First-principles data

Pd₅Ag₂ in C2/c; v2-sregTM; DOS within ~0.4 eV of E_F 1.300 states/eV per atom
MgCdSTe in P3m1, Se substituting for Te (site 1 of 3), 1 in 12; r2SCAN meta-GGA; theoretical largest gap near E_F 1.118 eV; theoretical energy of the lowest unoccupied state relative to the highest occupied state 1.118 eV
HAlSeO5 in C2/c; GGA-PBEsol; bulk modulus B_0 76 GPa
Zn₅S₂SeTe₂(010) in Cm, 8.1 Å slab; r2SCAN meta-GGA; E_surf 0.35 J m-2
Cs₂PdHgCl₆ in I4/mmm; DFT-LDA (remark: doubtful: it includes the strain energy of another functional's geometry); formation enthalpy -1.32 eV/atom
CdSr₂Ca₂O₅ in Cm; GGA-PBEsol (remark: doubtful); orientationally averaged effective hole mass (harmonic average) 1.199 m₀
SnGe₂Si₂ in C2/m; MACE-MPA-0 (machine-learned potential); Hill shear modulus 32.20 GPa; modulus of elasticity (Hill average) 83.23 GPa; Voigt-Reuss-Hill Poisson ratio ν_VRH 0.292; theoretical Vickers hardness (H_v, empirical model) 4.862 GPa; longitudinal wave speed c_L in a polycrystal 4.997 km s⁻¹; shear sound speed (polycrystalline) 2.707 km s⁻¹
MgSc₆In in P4/mmm; mBEEF; DOS within ~0.4 eV of E_F 1.402 states/eV per atom
Y₂HfGa₂ in P4/mbm; PET-OMAD-S (machine-learned potential); bulk modulus B_0 72 GPa
Y₃As₂Bi in P3̄m1, neutral bismuth on the arsenic site, supercell size: 24 atoms, reference: pure elements; r2SCAN meta-GGA; ΔE_f 1.72 eV
Sr₂CuSi₂O₇ in P4̄2₁m; r2SCAN+D3(BJ); max. atomic spin moment m_s 0.704 μ_B
CsMgAgSe₂ in C2/m, neutral selenium vacancy, supercell size: 30 atoms, reference: pure elements; BLYP (remark: doubtful: it includes the strain energy of another functional's geometry); ΔE_f 2.41 eV
Pd5BiSe2, Sb substituting for Bi in a sheet, 1 in 4; BEEF-vdW; DOS within ~0.4 eV of E_F 0.563 states/eV per atom
CaCu2Bi2O4Se2 in I4/mmm, neutral Bi vacancy, 33-atom cell; SOGGA11; DOS within ~0.4 eV of E_F 0.713 states/eV per atom
PdAuIn in R-3m; r2SCAN+SOC (remark: doubtful: it includes the strain energy of another functional's geometry); formation enthalpy -0.31 eV/atom
CoNiSn₄(112̄0) in R3̄m, 6.5 Å slab; GGA-PBEsol; theoretical band gap E_g 0.00 eV
Ti₄VGe₃(101) in I4/mcm, 6.6 Å slab; HSE12s (remark: doubtful: it includes the strain energy of another functional's geometry); E_surf 2.11 J m-2
Sc3Zn2Ga in P-3m1; PET-MAD-S 1.6 (machine-learned potential); V/N 18.6 Å^3/atom
TaAs in I4₁md, indium-for-tantalum substitution, substitution level 1/18; r2SCAN meta-GGA; theoretical energy of the lowest unoccupied state relative to the highest occupied state 0.000 eV
BiRu₂AlO₆ in R3, germanium-for-aluminum substitution, substitution level 1/4; r2SCAN meta-GGA; a 5.207 angstrom; lattice constant c 14.62 angstrom; mean dopant-site bond length (CN = 6) 1.921 angstrom; per-atom volume change ΔV/V_0 0.867 %
SrOs₂O₆(112̄0) in P3̄1m, 10.6 Å slab; HISS+SOC (remark: doubtful: the cells may differ in a second way, such as a distortion that only some of them made, so their differences needn't come from the stated change); conduction band minimum below the vacuum level 4.13 eV
Cd₈MgSnS₂Te₄Se₄ in P2/m; r2SCAN meta-GGA; theoretical band gap E_g 0.00 eV
YMoN₃(010) in Ama2, 14.4 Å slab; r2SCAN meta-GGA; conduction band minimum below the vacuum level 3.41 eV
AuCoO₂ in P6₃/mmc; DFT-LDA; theoretical energy of the lowest unoccupied state relative to the highest occupied state 0.044 eV